Relaxed structures from a DFT study of interstitial F at the coincidence interface of Al-terminated θ-CuAl2(001) with N-terminated WC-type TaN(0001)

They can include metastable forms and reference structures, such as a clean host or a free molecule. Learned potentials proposed many of the starting structures, and made any amorphous part.

A periodic cell (Al70Cu35FN60Ta45), relaxed in r2SCAN with the first 48 atoms held:
211
Lattice="6.0007 6.0007 0 -12.0015 6.0007 0 1.5852 -1.3009 23.6396" pbc="T T T"
Al -7.888 7.92 0.048
Al -6.101 5.564 0.121
Cu -2.649 1.955 0.207
Cu -4.348 3.861 0.344
Cu -5.014 10.534 0.313
Cu 1.982 3.506 0.373
Ta 2.414 3.296 19.545
Ta -8.792 6.501 19.523
Ta 0.441 1.294 19.583
Ta -2.379 2.1 19.61
Ta -5.167 2.895 19.628
Ta -8.007 3.704 19.608
Ta -0.363 4.107 19.622
Ta 4.445 5.267 19.611
Ta -6.003 5.741 19.588
Ta 1.62 6.073 19.624
Ta -3.972 7.672 19.572
Ta -6.811 8.509 19.629
Ta -4.737 10.483 19.587
Ta -3.17 4.881 19.679
Ta -1.151 6.881 19.659
N 3.539 2.09 20.931
N -4.884 4.519 20.934
N -5.588 7.357 20.91
N 1.65 0.088 20.95
N -1.157 0.886 21.026
N -3.944 1.644 20.988
N 0.851 2.896 20.973
N -1.916 3.66 20.967
N 5.71 4.121 21.015
N 2.834 4.846 21.013
N -7.643 5.353 20.952
N 0.045 5.705 20.963
N -2.757 6.54 20.968
N -3.585 9.213 20.992
N -0.752 8.518 21.182
Al 0.135 -0.305 21.998
Al -0.708 2.571 22.012
Al -6.489 4.3 21.966
Al 3.184 6.413 22.008
Al -2.411 8.03 22.04
Al -5.239 8.851 21.987
Al 2.431 3.262 22.124
Cu -4.394 6.072 22.137
Al -8.789 6.513 22.086
Al 0.871 7.958 22.419
Cu -2.256 4.601 22.759
Al 0.235 5.35 22.809
Cu -0.27 2.605 0.225
Cu 0.591 7.7 0.599
Cu 4.341 4.401 0.693
Cu -1.962 4.692 0.652
Cu -8.517 5.169 0.705
Cu -5.382 7.995 0.727
Al -10.363 6.83 1.017
Al 2.304 5.929 1.394
Al -3.907 6.05 1.698
Al -3.259 8.94 1.655
Al -1.06 0.721 1.774
Al -1.281 6.963 2.033
Al 0.17 4.283 2.113
Al -5.957 3.812 2.218
Al -3.07 2.756 2.316
Al -7.161 6.755 2.296
Al -8.883 8.761 2.406
Al -5.964 9.904 2.42
Cu 0.826 1.941 3.031
Cu -8.102 4.639 3.118
Cu -2.103 4.871 3.096
Cu 0.862 7.626 3.132
Cu 3.926 4.881 3.191
Cu -5.076 7.727 3.168
Al -1.145 2.768 4.342
Al -9.227 6.747 4.254
Al -4.235 3.845 4.418
Al 5.937 5.811 4.407
Al -3.084 6.836 4.361
Al 2.918 6.801 4.389
Al -4.139 9.815 4.397
Al -6.079 5.7 4.482
Al -0.075 5.737 4.515
Al -7.258 8.685 4.547
Al -1.174 8.689 4.45
Al 1.81 3.882 4.554
Cu -8.184 4.819 5.513
Cu -2.137 4.805 5.478
Cu -5.119 7.813 5.55
Cu 0.853 1.795 5.589
Cu 0.871 7.76 5.639
Cu 3.902 4.815 5.663
Al -3.052 2.798 6.553
Al -4.192 5.739 6.644
Al -1.167 0.862 6.736
Al -6.195 3.842 6.725
Al -10.174 5.863 6.72
Al -0.111 3.734 6.794
Al 1.92 5.651 6.829
Al -1.214 6.826 6.762
Al -7.184 6.9 6.76
Al -3.1 8.823 6.782
Al -6.153 9.847 6.751
Al 2.837 2.798 6.886
Cu -2.078 4.769 7.909
Cu -8.186 4.869 7.935
Cu -5.096 7.915 7.966
Al 0.966 7.748 8.188
Cu -4.38 4.024 8.462
Al 4.153 5.16 8.849
Al 0.527 1.52 8.887
Al -3.178 6.787 8.894
Al -2.26 2.143 8.954
Al -6.081 5.812 9.047
Al -8.815 6.906 9.038
Al -5.022 10.686 8.951
Cu -6.745 3.224 9.177
Cu -7.003 8.737 9.171
Cu 2.377 3.302 9.291
Cu -0.242 3.923 9.309
Cu 1.778 5.831 9.318
Cu -0.821 6.525 9.315
Cu -3.243 9.158 9.346
F -3.249 4.743 10.471
Al 3.999 3.698 11.238
Al -9.179 4.893 11.198
Al -1.592 5.15 11.244
Al 5.969 5.751 11.206
Al -7.173 6.927 11.244
Al -2.223 7.967 11.187
Al -5.154 8.897 11.172
Al 2.006 1.714 11.274
Al -0.827 2.549 11.299
Al -6.318 4.084 11.341
Al 1.216 4.473 11.273
Al -4.363 5.97 11.327
Al 3.157 6.549 11.263
Al 0.499 7.219 11.265
N -1.187 0.897 12.31
N -7.592 5.287 12.288
N -10.383 6.087 12.305
N -2.76 6.475 12.338
N -5.557 7.311 12.285
N -8.367 8.086 12.334
N -0.755 8.457 12.348
N -3.574 9.291 12.345
N -6.37 10.1 12.29
N 0.836 2.872 12.368
N 2.843 4.874 12.355
N 0.033 5.66 12.391
N 2.005 7.628 12.393
N -1.895 3.689 12.453
N -4.859 4.543 12.451
Ta 0.42 1.286 13.806
Ta -2.393 2.103 13.783
Ta -5.161 2.885 13.785
Ta 2.435 3.284 13.814
Ta -0.361 4.083 13.845
Ta -3.176 4.868 13.791
Ta 4.426 5.295 13.799
Ta -5.99 5.702 13.814
Ta 1.629 6.077 13.828
Ta -8.779 6.487 13.789
Ta -1.172 6.877 13.821
Ta -3.969 7.694 13.79
Ta -6.768 8.499 13.788
Ta -1.982 9.682 13.795
Ta -4.777 10.492 13.781
N 1.621 0.087 15.225
N -1.183 0.894 15.24
N -3.98 1.693 15.247
N 3.631 2.09 15.227
N 5.627 4.094 15.229
N -4.783 4.493 15.243
N 2.834 4.891 15.247
N -7.586 5.286 15.234
N -2.778 6.486 15.247
N -5.574 7.303 15.235
N -0.774 8.491 15.245
N -3.577 9.292 15.229
N 0.828 2.882 15.251
N -1.98 3.691 15.254
N 0.02 5.698 15.272
Ta 0.422 1.287 16.691
Ta -2.377 2.091 16.706
Ta -5.176 2.891 16.712
Ta 2.428 3.291 16.688
Ta -7.969 3.683 16.697
Ta -0.377 4.091 16.719
Ta -3.176 4.889 16.72
Ta 4.431 5.292 16.699
Ta -5.973 5.691 16.697
Ta 1.627 6.094 16.716
Ta -8.774 6.486 16.673
Ta -1.173 6.89 16.722
Ta -3.97 7.684 16.693
Ta -6.771 8.493 16.692
Ta -4.772 10.486 16.686
N 1.615 0.092 18.101
N -1.177 0.89 18.125
N -3.979 1.699 18.147
N 3.624 2.099 18.098
N 0.82 2.888 18.114
N 5.628 4.093 18.128
N 2.835 4.898 18.126
N -7.581 5.292 18.112
N -5.59 7.307 18.113
N -0.774 8.498 18.149
N -3.572 9.289 18.116
N -1.984 3.696 18.154
N -4.779 4.496 18.152
N 0.023 5.7 18.151
N -2.767 6.477 18.153

A periodic cell (Al70Cu35FN60Ta45), relaxed in r2SCAN with the first 48 atoms held:
211
Lattice="6.0007 6.0007 0 -12.0015 6.0007 0 1.5852 -1.3009 23.6396" pbc="T T T"
Al -7.888 7.92 0.048
Al -6.101 5.564 0.121
Cu -2.649 1.955 0.207
Cu -4.348 3.861 0.344
Cu -5.014 10.534 0.313
Cu 1.982 3.506 0.373
Ta 2.414 3.296 19.545
Ta -8.792 6.501 19.523
Ta 0.441 1.294 19.583
Ta -2.379 2.1 19.61
Ta -5.167 2.895 19.628
Ta -8.007 3.704 19.608
Ta -0.363 4.107 19.622
Ta 4.445 5.267 19.611
Ta -6.003 5.741 19.588
Ta 1.62 6.073 19.624
Ta -3.972 7.672 19.572
Ta -6.811 8.509 19.629
Ta -4.737 10.483 19.587
Ta -3.17 4.881 19.679
Ta -1.151 6.881 19.659
N 3.539 2.09 20.931
N -4.884 4.519 20.934
N -5.588 7.357 20.91
N 1.65 0.088 20.95
N -1.157 0.886 21.026
N -3.944 1.644 20.988
N 0.851 2.896 20.973
N -1.916 3.66 20.967
N 5.71 4.121 21.015
N 2.834 4.846 21.013
N -7.643 5.353 20.952
N 0.045 5.705 20.963
N -2.757 6.54 20.968
N -3.585 9.213 20.992
N -0.752 8.518 21.182
Al 0.135 -0.305 21.998
Al -0.708 2.571 22.012
Al -6.489 4.3 21.966
Al 3.184 6.413 22.008
Al -2.411 8.03 22.04
Al -5.239 8.851 21.987
Al 2.431 3.262 22.124
Cu -4.394 6.072 22.137
Al -8.789 6.513 22.086
Al 0.871 7.958 22.419
Cu -2.256 4.601 22.759
Al 0.235 5.35 22.809
Cu -0.268 2.593 0.224
Cu 0.58 7.696 0.59
Cu 4.338 4.394 0.692
Cu -1.962 4.68 0.659
Cu -8.52 5.157 0.697
Cu -5.38 7.978 0.735
Al -10.362 6.82 1.014
Al 2.301 5.915 1.383
Al -3.905 6.032 1.7
Al -3.257 8.923 1.652
Al -1.067 0.706 1.778
Al -1.288 6.932 2.027
Al 0.162 4.25 2.12
Al -5.964 3.778 2.209
Al -3.081 2.738 2.317
Al -7.169 6.736 2.297
Al -8.894 8.738 2.406
Al -5.969 9.872 2.414
Cu 0.82 1.906 3.034
Cu -8.102 4.615 3.113
Cu -2.119 4.846 3.111
Cu 0.864 7.561 3.103
Cu 3.926 4.847 3.194
Cu -5.076 7.694 3.177
Al -9.227 6.7 4.245
Al -1.15 2.726 4.337
Al -4.251 3.811 4.419
Al 5.936 5.763 4.407
Al -3.071 6.822 4.371
Al 2.914 6.753 4.382
Al -1.165 8.672 4.44
Al -4.128 9.781 4.385
Al -6.096 5.661 4.478
Al -0.093 5.687 4.508
Al -7.263 8.65 4.544
Al 1.801 3.836 4.559
Cu -8.186 4.774 5.537
Cu -2.161 4.756 5.501
Cu -5.132 7.781 5.545
Cu 0.844 1.742 5.583
Cu 0.862 7.698 5.586
Cu 3.899 4.76 5.669
Al -3.052 2.716 6.519
Al -4.19 5.73 6.649
Al -1.163 0.804 6.738
Al -6.198 3.821 6.736
Al -10.183 5.804 6.695
Al -0.116 3.677 6.788
Al 1.917 5.568 6.839
Al -1.26 6.749 6.758
Al -7.225 6.823 6.758
Al -3.155 8.773 6.791
Al -6.166 9.767 6.792
Al 2.822 2.735 6.881
Cu -5.118 7.749 7.946
Cu -2.072 4.65 7.95
Cu -8.274 4.77 8.025
Al 0.934 7.689 8.063
Cu -4.335 4.028 8.408
Cu -1.318 8.586 8.636
Al 4.181 5.109 8.848
Al 0.515 1.517 8.887
Al -2.291 2.104 8.949
Al -5.034 10.736 8.948
Al -6.137 5.751 9.023
Al -8.839 6.89 9.028
Al -3.262 6.494 9.067
Cu -6.976 8.666 9.19
Cu 2.369 3.306 9.282
Cu -0.215 3.881 9.309
Cu 1.846 5.896 9.328
Cu -0.77 6.351 9.312
Cu -3.509 8.988 9.399
F -5.117 2.96 10.412
Al 3.997 3.691 11.232
Al -9.18 4.878 11.18
Al 5.969 5.758 11.211
Al -7.2 6.908 11.24
Al 0.554 7.3 11.238
Al -2.276 7.986 11.213
Al -5.193 8.91 11.213
Al 1.997 1.721 11.274
Al -0.834 2.557 11.29
Al -6.258 4.094 11.291
Al 1.23 4.495 11.261
Al -1.523 5.215 11.291
Al -4.366 6.03 11.348
Al 3.168 6.545 11.29
N -1.185 0.903 12.312
N -7.594 5.28 12.287
N -10.383 6.087 12.304
N -5.569 7.308 12.277
N -8.374 8.087 12.337
N -0.765 8.488 12.303
N -6.375 10.105 12.298
N 0.833 2.884 12.366
N -1.918 3.713 12.405
N -4.829 4.567 12.442
N 2.846 4.875 12.359
N 0.052 5.686 12.392
N -2.745 6.486 12.359
N 2.022 7.618 12.437
N -3.577 9.296 12.363
Ta 0.418 1.293 13.805
Ta -2.393 2.111 13.784
Ta -5.155 2.897 13.781
Ta 2.432 3.287 13.814
Ta -0.364 4.093 13.834
Ta -3.173 4.88 13.791
Ta 4.427 5.296 13.804
Ta -5.987 5.707 13.81
Ta 1.633 6.081 13.839
Ta -8.783 6.489 13.789
Ta -1.163 6.894 13.819
Ta -3.968 7.702 13.802
Ta -6.773 8.498 13.79
Ta -1.979 9.692 13.791
Ta -4.777 10.496 13.787
N 1.619 0.091 15.227
N -1.182 0.899 15.24
N -3.977 1.699 15.249
N 3.629 2.093 15.227
N 0.824 2.889 15.247
N 5.626 4.096 15.23
N -4.778 4.501 15.24
N -7.585 5.29 15.233
N -2.773 6.493 15.248
N -5.575 7.305 15.237
N -0.771 8.5 15.242
N -3.576 9.297 15.232
N -1.98 3.699 15.25
N 2.834 4.893 15.251
N 0.02 5.702 15.271
Ta 0.421 1.291 16.69
Ta -2.375 2.095 16.706
Ta -5.174 2.895 16.711
Ta 2.428 3.294 16.689
Ta -7.968 3.687 16.696
Ta -0.377 4.095 16.717
Ta -3.174 4.893 16.72
Ta 4.431 5.295 16.701
Ta -5.973 5.694 16.697
Ta 1.628 6.097 16.718
Ta -8.775 6.489 16.673
Ta -1.171 6.895 16.722
Ta -3.969 7.687 16.696
Ta -6.771 8.495 16.693
Ta -4.773 10.489 16.688
N 1.614 0.094 18.102
N -1.177 0.892 18.125
N -3.979 1.702 18.147
N 3.623 2.1 18.098
N 0.82 2.891 18.114
N 5.628 4.095 18.128
N 2.835 4.899 18.127
N -7.581 5.294 18.111
N -5.59 7.309 18.113
N -0.773 8.501 18.148
N -3.571 9.291 18.116
N -1.983 3.699 18.154
N -4.778 4.498 18.152
N 0.023 5.702 18.151
N -2.765 6.479 18.153

A periodic cell (Al70Cu35FN60Ta45), relaxed in r2SCAN with the first 48 atoms held:
211
Lattice="6.0007 6.0007 0 -12.0015 6.0007 0 1.5852 -1.3009 23.6396" pbc="T T T"
Al -7.888 7.92 0.048
Al -6.101 5.564 0.121
Cu -2.649 1.955 0.207
Cu -4.348 3.861 0.344
Cu -5.014 10.534 0.313
Cu 1.982 3.506 0.373
Ta 2.414 3.296 19.545
Ta -8.792 6.501 19.523
Ta 0.441 1.294 19.583
Ta -2.379 2.1 19.61
Ta -5.167 2.895 19.628
Ta -8.007 3.704 19.608
Ta -0.363 4.107 19.622
Ta 4.445 5.267 19.611
Ta -6.003 5.741 19.588
Ta 1.62 6.073 19.624
Ta -3.972 7.672 19.572
Ta -6.811 8.509 19.629
Ta -4.737 10.483 19.587
Ta -3.17 4.881 19.679
Ta -1.151 6.881 19.659
N 3.539 2.09 20.931
N -4.884 4.519 20.934
N -5.588 7.357 20.91
N 1.65 0.088 20.95
N -1.157 0.886 21.026
N -3.944 1.644 20.988
N 0.851 2.896 20.973
N -1.916 3.66 20.967
N 5.71 4.121 21.015
N 2.834 4.846 21.013
N -7.643 5.353 20.952
N 0.045 5.705 20.963
N -2.757 6.54 20.968
N -3.585 9.213 20.992
N -0.752 8.518 21.182
Al 0.135 -0.305 21.998
Al -0.708 2.571 22.012
Al -6.489 4.3 21.966
Al 3.184 6.413 22.008
Al -2.411 8.03 22.04
Al -5.239 8.851 21.987
Al 2.431 3.262 22.124
Cu -4.394 6.072 22.137
Al -8.789 6.513 22.086
Al 0.871 7.958 22.419
Cu -2.256 4.601 22.759
Al 0.235 5.35 22.809
Cu -0.27 2.582 0.217
Cu 0.6 7.69 0.605
Cu 4.337 4.409 0.701
Cu -1.95 4.67 0.67
Cu -8.535 5.203 0.698
Cu -5.391 7.988 0.728
Al -10.396 6.839 1.038
Al 2.287 5.897 1.422
Al -3.255 8.939 1.61
Al -3.885 6.058 1.676
Al -1.091 0.731 1.845
Al -1.279 6.935 2.029
Al 0.163 4.205 2.148
Al -5.942 3.795 2.222
Al -3.094 2.75 2.32
Al -7.175 6.753 2.298
Al -8.929 8.754 2.418
Al -5.971 9.889 2.418
Cu 0.811 1.882 3.116
Cu -8.094 4.612 3.091
Cu -2.123 4.851 3.123
Cu 0.85 7.599 3.135
Cu 3.919 4.84 3.234
Cu -5.07 7.701 3.156
Al -9.234 6.711 4.25
Al -1.169 2.732 4.373
Al -4.253 3.822 4.441
Al 5.921 5.767 4.442
Al -3.095 6.808 4.391
Al 2.9 6.768 4.377
Al -4.126 9.775 4.367
Al -6.089 5.674 4.477
Al -0.104 5.714 4.517
Al -7.26 8.659 4.539
Al -1.186 8.669 4.45
Al 1.782 3.813 4.597
Cu -8.166 4.771 5.495
Cu -2.17 4.779 5.519
Cu -5.133 7.773 5.528
Cu 0.842 7.743 5.635
Cu 0.81 1.74 5.728
Cu 3.88 4.756 5.735
Al -3.171 2.854 6.636
Al -10.161 5.715 6.628
Al -1.338 0.9 6.674
Al -4.213 5.677 6.713
Al 1.797 5.667 6.744
Al -6.187 3.804 6.769
Al -0.18 3.786 6.772
Al -7.187 6.822 6.755
Al -1.258 6.793 6.781
Al -3.145 8.779 6.769
Al -6.114 9.736 6.789
Al 2.866 2.693 6.9
Cu -8.235 4.788 7.93
Cu -5.092 7.744 7.937
Cu -2.116 4.723 8.006
Al 0.941 7.745 8.209
Al 0.611 1.604 8.434
Al 3.938 4.914 8.406
Al -2.238 2.246 9.007
Cu -4.277 3.948 8.989
Al -4.972 10.776 8.956
Al -6.132 5.739 9.06
Al -3.319 6.553 9.073
Al -8.848 6.804 9.064
Cu 1.69 5.739 9.249
Cu -6.981 8.635 9.178
Cu -0.826 9.179 9.173
Cu 2.397 3.184 9.332
Cu -0.206 3.849 9.306
Cu -0.893 6.56 9.27
Cu -3.35 9.03 9.33
F 4.505 5.38 10.303
Al 1.278 4.43 11.24
Al -9.253 4.938 11.237
Al -1.481 5.254 11.197
Al 3.276 6.494 11.23
Al -7.178 6.925 11.247
Al 0.463 7.177 11.186
Al -2.268 8.009 11.221
Al -5.22 8.977 11.222
Al 2.054 1.652 11.324
Al -0.791 2.485 11.299
Al -3.572 3.273 11.266
Al 4.106 3.705 11.26
Al -6.378 4.109 11.306
Al -4.396 6.078 11.334
N 0.836 2.869 12.339
N -1.992 3.723 12.312
N -4.775 4.481 12.34
N 2.852 4.881 12.326
N -7.576 5.279 12.311
N -5.556 7.298 12.302
N 1.999 7.694 12.294
N -0.745 8.464 12.343
N -3.56 9.28 12.332
N -1.248 0.978 12.392
N 0.053 5.662 12.372
N -10.308 6.103 12.388
N -2.749 6.472 12.353
N -8.349 8.085 12.361
N -6.376 10.016 12.401
Ta 0.419 1.27 13.763
Ta -2.387 2.103 13.809
Ta -5.179 2.885 13.813
Ta 2.437 3.289 13.805
Ta -0.368 4.087 13.816
Ta -3.17 4.896 13.818
Ta 4.45 5.299 13.757
Ta -5.974 5.689 13.813
Ta 1.636 6.085 13.805
Ta -8.762 6.484 13.809
Ta -1.163 6.881 13.82
Ta -3.965 7.698 13.8
Ta -6.762 8.482 13.813
Ta -1.978 9.685 13.799
Ta -4.784 10.502 13.759
N 1.622 0.09 15.22
N -1.18 0.897 15.22
N -3.982 1.691 15.248
N 3.624 2.099 15.24
N 0.822 2.888 15.229
N 5.629 4.095 15.225
N -4.774 4.491 15.248
N 2.834 4.899 15.228
N -7.571 5.281 15.239
N 0.03 5.691 15.248
N -5.565 7.289 15.242
N -0.773 8.488 15.249
N -3.572 9.292 15.234
N -1.976 3.7 15.253
N -2.768 6.49 15.251
Ta 0.423 1.29 16.678
Ta -2.374 2.091 16.709
Ta -5.172 2.889 16.72
Ta 2.428 3.294 16.68
Ta -7.968 3.684 16.7
Ta -0.373 4.09 16.71
Ta -3.171 4.888 16.728
Ta 4.432 5.293 16.687
Ta -5.97 5.689 16.701
Ta 1.632 6.092 16.708
Ta -8.774 6.489 16.676
Ta -1.167 6.889 16.726
Ta -3.967 7.686 16.697
Ta -6.771 8.494 16.696
Ta -4.772 10.489 16.68
N 1.614 0.094 18.099
N -1.175 0.889 18.12
N -3.977 1.697 18.146
N 3.622 2.101 18.099
N 0.821 2.889 18.108
N 5.628 4.096 18.126
N 2.836 4.899 18.121
N -7.579 5.292 18.113
N 0.026 5.699 18.146
N -5.588 7.307 18.114
N -0.772 8.497 18.149
N -3.571 9.29 18.116
N -1.98 3.696 18.152
N -4.777 4.496 18.153
N -2.764 6.478 18.153

A periodic cell (Al70Cu35N60Ta45), relaxed in r2SCAN with the first 48 atoms held:
210
Lattice="6.0007 6.0007 0 -12.0015 6.0007 0 1.5852 -1.3009 23.6396" pbc="T T T"
Al -7.888 7.92 0.048
Al -6.101 5.564 0.121
Cu -2.649 1.955 0.207
Cu -4.348 3.861 0.344
Cu -5.014 10.534 0.313
Cu 1.982 3.506 0.373
Ta 2.414 3.296 19.545
Ta -8.792 6.501 19.523
Ta 0.441 1.294 19.583
Ta -2.379 2.1 19.61
Ta -5.167 2.895 19.628
Ta -8.007 3.704 19.608
Ta -0.363 4.107 19.622
Ta 4.445 5.267 19.611
Ta -6.003 5.741 19.588
Ta 1.62 6.073 19.624
Ta -3.972 7.672 19.572
Ta -6.811 8.509 19.629
Ta -4.737 10.483 19.587
Ta -3.17 4.881 19.679
Ta -1.151 6.881 19.659
N 3.539 2.09 20.931
N -4.884 4.519 20.934
N -5.588 7.357 20.91
N 1.65 0.088 20.95
N -1.157 0.886 21.026
N -3.944 1.644 20.988
N 0.851 2.896 20.973
N -1.916 3.66 20.967
N 5.71 4.121 21.015
N 2.834 4.846 21.013
N -7.643 5.353 20.952
N 0.045 5.705 20.963
N -2.757 6.54 20.968
N -3.585 9.213 20.992
N -0.752 8.518 21.182
Al 0.135 -0.305 21.998
Al -0.708 2.571 22.012
Al -6.489 4.3 21.966
Al 3.184 6.413 22.008
Al -2.411 8.03 22.04
Al -5.239 8.851 21.987
Al 2.431 3.262 22.124
Cu -4.394 6.072 22.137
Al -8.789 6.513 22.086
Al 0.871 7.958 22.419
Cu -2.256 4.601 22.759
Al 0.235 5.35 22.809
Cu -0.273 2.587 0.221
Cu 0.602 7.692 0.614
Cu 4.336 4.412 0.707
Cu -1.958 4.681 0.671
Cu -8.535 5.204 0.702
Cu -5.399 7.995 0.735
Al -10.399 6.841 1.04
Al 2.291 5.905 1.441
Al -3.263 8.949 1.625
Al -3.892 6.066 1.683
Al -1.088 0.739 1.855
Al -1.282 6.95 2.04
Al 0.162 4.225 2.146
Al -5.953 3.805 2.23
Al -3.1 2.759 2.322
Al -7.177 6.755 2.303
Al -8.919 8.764 2.427
Al -5.964 9.915 2.428
Cu 0.818 1.905 3.116
Cu -8.106 4.625 3.108
Cu -2.127 4.863 3.127
Cu 0.848 7.618 3.156
Cu -5.076 7.716 3.165
Cu 3.92 4.857 3.251
Al -9.229 6.736 4.293
Al -1.166 2.754 4.375
Al -3.101 6.822 4.401
Al 2.896 6.785 4.404
Al -4.132 9.786 4.392
Al -4.255 3.833 4.451
Al -6.097 5.686 4.485
Al -0.111 5.732 4.528
Al 5.933 5.788 4.457
Al -1.189 8.684 4.473
Al 1.792 3.846 4.61
Al -7.258 8.692 4.554
Cu -8.181 4.789 5.515
Cu -2.178 4.795 5.527
Cu -5.133 7.784 5.54
Cu 0.83 1.768 5.728
Cu 0.845 7.758 5.661
Cu 3.893 4.798 5.768
Al -1.317 0.953 6.654
Al -3.181 2.886 6.667
Al -10.177 5.741 6.705
Al -4.217 5.699 6.731
Al -7.2 6.841 6.742
Al -6.187 3.821 6.784
Al -0.188 3.808 6.77
Al 1.807 5.678 6.795
Al -1.255 6.807 6.793
Al -3.134 8.786 6.806
Al -6.092 9.763 6.786
Al 2.881 2.748 6.917
Cu -8.22 4.828 7.943
Cu -5.136 7.77 7.949
Cu -2.125 4.753 8.026
Al 0.932 7.767 8.24
Al 0.608 1.655 8.482
Al 4.013 5.026 8.486
Al -2.254 2.167 9.016
Cu -4.263 3.962 9.013
Al -6.117 5.735 9.05
Al -3.302 6.658 9.051
Al -8.801 6.877 9.052
Al -5.209 10.905 9.066
Cu -6.945 8.797 9.222
Cu -0.914 9.158 9.166
Cu 2.407 3.242 9.333
Cu -0.187 3.905 9.296
Cu 1.822 5.826 9.311
Cu -0.878 6.544 9.277
Cu -3.485 9.165 9.347
Al 1.27 4.438 11.242
Al -9.246 4.94 11.23
Al -1.489 5.262 11.204
Al 3.249 6.505 11.246
Al -7.17 6.916 11.24
Al 0.45 7.193 11.194
Al -2.287 8.034 11.208
Al -5.227 8.982 11.237
Al 2.041 1.642 11.306
Al -0.785 2.472 11.271
Al -3.563 3.275 11.264
Al 4.077 3.668 11.281
Al -6.371 4.107 11.29
Al -4.391 6.076 11.312
N 0.834 2.864 12.331
N -1.985 3.719 12.309
N -4.773 4.483 12.339
N 2.857 4.875 12.322
N -7.573 5.276 12.305
N -2.748 6.472 12.343
N -5.553 7.296 12.299
N 1.999 7.697 12.298
N -0.745 8.464 12.337
N -3.556 9.277 12.337
N -1.239 0.953 12.359
N 0.054 5.662 12.372
N -10.303 6.098 12.386
N -8.355 8.075 12.36
N -6.383 10.025 12.394
Ta 0.422 1.265 13.756
Ta -2.382 2.098 13.8
Ta -5.176 2.884 13.811
Ta 2.435 3.284 13.804
Ta -0.368 4.083 13.81
Ta -3.168 4.894 13.815
Ta 4.452 5.294 13.754
Ta -5.971 5.688 13.809
Ta 1.637 6.084 13.806
Ta -8.76 6.481 13.807
Ta -1.162 6.88 13.816
Ta -3.963 7.695 13.797
Ta -6.763 8.48 13.811
Ta -1.974 9.683 13.797
Ta -4.781 10.5 13.758
N 1.623 0.088 15.218
N -1.178 0.893 15.214
N -3.979 1.69 15.244
N 3.625 2.097 15.237
N 0.822 2.885 15.225
N -1.974 3.696 15.247
N 5.629 4.094 15.223
N -4.772 4.49 15.245
N 2.835 4.897 15.226
N -7.569 5.279 15.236
N 0.031 5.689 15.245
N -2.767 6.488 15.248
N -5.564 7.288 15.239
N -0.77 8.486 15.246
N -3.571 9.29 15.232
Ta 0.424 1.288 16.675
Ta -2.372 2.09 16.706
Ta -5.17 2.888 16.718
Ta 2.428 3.293 16.679
Ta -7.967 3.682 16.699
Ta -0.372 4.089 16.708
Ta -3.169 4.887 16.726
Ta 4.432 5.292 16.686
Ta -5.968 5.688 16.7
Ta 1.632 6.091 16.707
Ta -8.773 6.487 16.675
Ta -1.166 6.887 16.724
Ta -3.966 7.684 16.696
Ta -6.77 8.493 16.695
Ta -4.771 10.487 16.679
N 1.614 0.093 18.098
N -1.174 0.889 18.118
N -3.976 1.696 18.144
N 3.623 2.101 18.098
N 0.821 2.888 18.107
N 5.629 4.095 18.125
N 2.837 4.898 18.12
N -7.579 5.292 18.111
N 0.027 5.698 18.145
N -5.588 7.306 18.113
N -0.772 8.496 18.148
N -3.571 9.29 18.115
N -1.979 3.695 18.151
N -4.776 4.495 18.152
N -2.763 6.477 18.152
